{"compound": "O vacancy near the amorphous Al2O3/amorphous In3GaZn2O8 interface", "system": "layer: amorphous In3GaZn2O8, distance from interface 2: 6.7 Å, bonded atoms: 4 In", "method": "HSE06", "remark": "one site in one model", "net spin moment (charge state 0) [μB]": 0.00, "shortest distance across the vacancy, In-In (charge state 0) [Å]": 2.85}
{"compound": "the (40-43) twin boundary in WC-type MoP", "method": "r2SCAN + Landauer transport", "remark": "this method missed its lab check on pure metals' clean boundaries", "specific resistance [fΩ m²]": 2.11, "mean electron reflection probability [%]": 58.3, "Landauer conductance per area [×10¹⁵ S/m²]": 0.2759}
{"compound": "InGaZnO4 in a low-density amorphous state at 5.53 g/cm³", "system": "Zn atom (neighbours O at 1.94, 1.97, 2.04, 2.18 and 2.26 Å; nearest metal Zn at 2.81 Å; 4.53 Å from the defect) at an O vacancy (charge +1; the missing O was bonded to 1 In, 1 Ga and 1 Zn; nearest metals Ga at 1.9 Å, In at 2.1 Å, Zn at 2.7 Å, Zn at 2.8 Å and Zn at 3.4 Å)", "method": "HSE06 on r2SCAN geometries", "remark": "a learned potential made the glass; it may ionize in a larger cell; this form is never the stable one in HSE06", "net s spin on the atom (in its PAW sphere) [electrons]": 0.006, "net p spin on the atom (in its PAW sphere) [electrons]": 0.004, "net d spin on the atom (in its PAW sphere) [electrons]": 0.001}
{"compound": "free-standing (010) slab of monoclinic (P21/c) HfO2 with 6 cation layers", "system": "adsorbate density 2 HCl/26 Å² on each face", "method": "one-shot HSE06 on r2SCAN+rVV10 orbitals and geometries", "remark": "not checked against measurements", "surface energy (mean of both faces, relative to the crystal and free HCl at 0 K) [J/m2]": 0.00, "energy relative to the bulk monoclinic (P21/c) phase and free HCl at 0 K [meV per cation]": -1.0, "energy change from the bare film (per HCl taken up, negative if favorable) [eV]": -1.181}
{"compound": "polar orthorhombic ZrO2 (space group Pca2_1) with 3.12% of the cations replaced by Ba and 6.25% by Ta", "system": "fully relaxed, one Zr29Ta2BaO64 special quasirandom structure (SQS), single-domain, x_1 along the long axis and x_3 along P, with P referenced to fluorite", "method": "PBEsol", "remark": "not checked against measurements", "elastic constant C11 [GPa]": 336, "elastic constant C22 [GPa]": 355, "elastic constant C33 [GPa]": 334, "elastic constant C23 [GPa]": 121, "elastic constant C13 [GPa]": 102, "elastic constant C12 [GPa]": 137}
{"compound": "Si(100)(2×1)-Cl, one Cl atop each dimer atom", "system": "etch step (*Si)2SiCl2 → the surface without it + SiCl2(g) (SiCl2 leaving; once the site has reacted with 1 Cl2), 1.18 nm² surface cell", "method": "rev-vdW-DF2//r2SCAN+rVV10", "remark": "not checked against measurements; includes the strain of a crowded layer", "reaction energy (to the adsorbed products, before desorption) [eV]": 0.90}
{"compound": "amorphous In-Ga-Zn oxide (In:Ga:Zn = 3:1:2)", "system": "O atom (neighbours Zn at 2.01 Å (which has 5 O), In at 2.06 Å (4 O), In at 2.10 Å (6 O); 2.47 Å from the defect) at an O vacancy holding one H (charge +1; as H on metal; the missing O was bonded to 3 In and 1 Zn; nearest metals Zn at 1.8 Å, In at 2.1 Å, In at 2.5 Å, In at 2.6 Å and Zn at 3.6 Å)", "method": "r2SCAN", "remark": "such values missed their lab check; a learned potential made the glass", "quadrupole coupling C_Q of ¹⁷O [MHz]": 4.17, "field-gradient asymmetry η": 0.46}
{"compound": "the reaction N2* → 2 N* on Co(0001)", "method": "optB88-vdW//rev-vdW-DF2", "remark": "not checked against measurements", "reaction energy (each species adsorbed separately) [eV]": -0.50}
{"compound": "indium gallium oxide (amorphous, 3 In per 1 Ga)", "system": "H atom (neighbours In at 1.89 Å (which has 5 O), In at 1.97 Å (5 O); nearest O at 2.52 and 2.57 Å) at interstitial H (charge -1; as H on metal; nearest metals In at 1.9 Å, In at 2.0 Å, Ga at 3.0 Å, In at 3.1 Å and In at 3.4 Å)", "method": "LAK on r2SCAN geometries", "remark": "such values missed their lab check, which had only other elements; a learned potential made the glass; usually not the lowest form at this charge; includes a lasting rearrangement of the glass", "quadrupole coupling C_Q of ²H [MHz]": 0.063, "field-gradient asymmetry η": 0.07}
{"compound": "O2 adsorbed on the Al/Co-terminated CoAl(110) surface", "method": "rev-vdW-DF2", "remark": "this method missed its lab check; some starts fell apart, so it may be short-lived", "adsorption energy (negative if bound) [eV]": -2.24, "formation energy (against H2O(g) and H2(g)) [eV]": 2.62}
{"compound": "noncrystalline SiO2 surface with 4.1 OH per 100 Å²", "system": "etch step (*O)2Si(OH)2 + HCOOH(g) → (*O)Si(OCHO)(OH)2 + *OH (HCOOH breaking the Si-O back bond; once the site has reacted with 1 H2O), at the Si atom initially coordinated to four O atoms at 1.61, 1.63, 1.63 and 1.63 Å, breaking the 1.63 Å bond, 1.45 nm² supercell", "method": "r2SCAN+rVV10", "remark": "one patch of a glass that a learned potential made; one site of one small amorphous model; the surface is metastable, as it has a lower form", "zero-point correction to the activation barrier (from the adsorbed state) [eV]": -0.05, "zero-point correction to the transition-state energy (relative to the separated reactants) [eV]": 0.01, "zero-point correction to the adsorption energy before reaction [eV]": 0.06, "zero-point correction to the reaction energy (from the separated reactants to the product) [eV]": 0.01}
{"compound": "delta′-niobium nitride", "space_group": "P63/mmc, No. 194", "system": "r2SCAN-relaxed structure", "method": "HSE06 + Boltzmann transport with a constant mean free path", "remark": "not checked against measurements", "transverse orbital magnetoresistance Δρ/ρ (averaged over three axes, with field times mean free path at 100 T nm) [%]": 0.36, "transverse orbital magnetoresistance Δρ/ρ (averaged over three axes, with field times mean free path at 1000 T nm) [%]": 25, "longitudinal orbital magnetoresistance Δρ/ρ (averaged over three axes, with field times mean free path at 100 T nm) [%]": 0.015, "longitudinal orbital magnetoresistance Δρ/ρ (averaged over three axes, with field times mean free path at 1000 T nm) [%]": 0.69}
{"compound": "Al–Ti co-doped polar o-phase HfO2 (Pca2_1) with Al on 6.25% and Ti on 3.12% of cation sites, compensated by vacancies on 1.56% of O sites", "system": "fully relaxed, one Hf29Al2TiO63 special quasirandom structure (SQS), single-domain, x_1 along the long axis and x_3 along P, with P referenced to fluorite", "method": "HSE06", "remark": "not checked against measurements", "piezoelectric constant d33,f of a clamped film (along c) [pm/V]": -4.05}
{"compound": "bare hexagonal La2O3(0001)", "system": "reaction LaCl3(PMe3)* + PMe3(g) → LaCl3(PMe3)2* at a top La atom (originally bonded to 6 O), 1.20 nm² cell", "method": "rev-vdW-DF2//r2SCAN+rVV10", "remark": "not checked against measurements; a state may be metastable; the last uptake includes an O atom's return to its site", "reaction energy of the ligand's uptake [eV]": -0.45}
{"compound": "unsupported (100) thin film of I41/amd anatase TiO2 with a thickness of 8 metal-atom layers", "system": "2×1 supercell, 2 H2O adsorbed on each surface per 72 Å² cell", "method": "LDA on r2SCAN+rVV10 geometries", "remark": "the same calculation in r2SCAN+rVV10 missed its lab check", "surface energy (mean of both faces, relative to the crystal and free H2O at 0 K) [J/m2]": 0.41, "energy change from the bare film (per H2O taken up, negative if favorable) [eV]": -1.103}
{"compound": "argutite (germanium dioxide)", "system": "In-on-Ge substitution", "method": "HSE06", "distance from the In atom to its nearest neighbour, O (charge 0) [Å]": 2.02, "displacement of the In atom from the lattice site (charge 0) [Å]": 0.09, "distance from the In atom to its nearest neighbour, O (charge -1) [Å]": 2.06, "displacement of the In atom from the lattice site (charge -1) [Å]": 0.00}